amorphous InGaZnO4 (a-InGaZnO4), O atom (neighbours Ga at 1.80 Å (which has 4 O), Ga at 1.92 Å (5 O), In at 2.05 Å (6 O); 3.41 Å from the defect) at an O vacancy (charge +2; the missing O was bonded to 2 Ga and 1 Zn; nearest metals Ga at 2.3 Å, Zn at 2.6 Å, Ga at 3.0 Å, Ga at 3.4 Å and Zn at 3.4 Å)
functional: HSE06 ΔSCF on r2SCAN geometries
remark: not checked against measurements; a learned potential made the glass; without the cell's charged background, about 0.2 eV higher per unit of positive charge
ΔBE(O 1s) relative to the O mean in the defect-free film: -0.39 eV